First-principles data

Cd1 Fe16 Ge7 O32 (Cm, No. 8) by r²SCAN+U → magnetic moment 0.0 Bohr magnetons per atom